r2SCAN ΔSCF on r2SCAN+rVV10 geometries run on α-cristobalite SiO₂ (101) with silanol number α_OH = 4.9 nm⁻² (single silanols), In atom (in C6H20InN3; bonded to 3 N, and to 2 O of the surface) of reacted In(NMe2)3 (turned into C6H20InN3 (with H2 from the slab, on O)), θ = 0.61 nm⁻² (remark: not checked against measurements; other products may be lower) finished: core-level In 3d5/2 binding-energy shift (relative to In bonded to 3 N in gaseous In(NMe2)3) = 0.58 eV, initial-state part of the In 3d5/2 shift (relative to In bonded to 3 N in gaseous In(NMe2)3) = 1.02 eV, final-state (screening) part of the In 3d5/2 shift (relative to In bonded to 3 N in gaseous In(NMe2)3) = -0.44 eV
r2SCAN ΔSCF on r2SCAN+rVV10 geometries run on bare non-crystalline InGaZnO₄, surface In atom (bonded to 3 O, and to N of the adsorbate; 0.7 Å below the adsorbate-free surface's top heavy atom) beside intact adsorbed SiH3(NiPr2), θ = 0.86 nm⁻² (remark: its lab check passed, but had no case like this; one small patch, and a learned potential made the glass; partly dissociated, with a bond stretched by over 18%; at best metastable, as a reacted form is lower; a bond of the surface opens) finished: core-level In 3d5/2 binding-energy shift (relative to the substrate's own line) = 0.62 eV, initial-state part of the In 3d5/2 shift (relative to the substrate's own line) = 0.61 eV, final-state (screening) part of the In 3d5/2 shift (relative to the substrate's own line) = 0.01 eV
r2SCAN ΔSCF on r2SCAN+rVV10 geometries run on clean (110) surface of InP, surface In atom (bonded to 3 P, and to O of the adsorbate; 2.3 Å below the adsorbate-free surface's top heavy atom; one of 2 alike) beside reacted O3 (split into 3 × O (on In and P)), θ = 0.68 nm⁻² (remark: its lab check passed, but had no case like this; other products may be lower) finished: core-level In 3d5/2 binding-energy shift (relative to the substrate's own line) = 0.06 eV, initial-state part of the In 3d5/2 shift (relative to the substrate's own line) = -0.13 eV, final-state (screening) part of the In 3d5/2 shift (relative to the substrate's own line) = 0.19 eV
HSE06 ΔSCF on r2SCAN+rVV10 geometries run on clean (111) facet of bixbyite-structured In₂O₃, surface In atom (bonded to 5 O, and to N of the adsorbate; 0.7 Å below the adsorbate-free surface's top heavy atom; one of 2 alike) beside the adsorbed product of the step SiMe3(NMe2) → SiMe3* + NMe2*, θ = 0.56 nm⁻² (remark: its lab check passed, but had no case like this; the product may have lower forms) finished: core-level In 3d5/2 binding-energy shift (relative to the substrate's own line) = -0.30 eV
r2SCAN ΔSCF on r2SCAN+rVV10 geometries run on gaseous (cyclopentadienyl)indium (InCp), In atom (bonded to 5 C), gas phase, single molecule (remark: its lab check passed, but lacked some of these elements) finished: core-level In 3d5/2 binding-energy shift (relative to In bonded to 3 C in gaseous InMe3) = 0.15 eV, initial-state part of the In 3d5/2 shift (relative to In bonded to 3 C in gaseous InMe3) = 0.11 eV, final-state (screening) part of the In 3d5/2 shift (relative to In bonded to 3 C in gaseous InMe3) = 0.04 eV
HSE06 ΔSCF on r2SCAN+rVV10 geometries run on clean (101̄0) surface of AlN, In atom (in CH3In; bonded to C, and to 2 N of the surface) of reacted InMe3 (split into CH3In (on N) and 2 × CH3 (on Al)), θ = 1.08 nm⁻² (remark: not checked against measurements; other products may be lower) finished: core-level In 3d5/2 binding-energy shift (relative to In bonded to 3 C in gaseous InMe3) = -0.22 eV
RPBE ΔSCF on r2SCAN+rVV10 geometries run on gaseous indium trichloride (InCl3), In atom (bonded to 3 Cl), gas phase, single molecule (remark: its lab check passed, but lacked some of these elements) finished: core-level In 3d5/2 binding-energy shift (relative to In bonded to 3 C in gaseous InMe3) = 2.66 eV
HSE06 ΔSCF on r2SCAN+rVV10 geometries run on clean monoclinic HfO₂(1̄11) surface, In atom (bonded to 3 C, and to O of the surface) of intact adsorbed InMe3, θ = 0.76 nm⁻² (remark: not checked against measurements) finished: core-level In 3d5/2 binding-energy shift (relative to In bonded to 3 C in gaseous InMe3) = -1.40 eV